DFT results

At the r2SCAN+rVV10 level, 2H-CrS2 shows a shear modulus of 30 GPa and a Young's modulus of 73 GPa.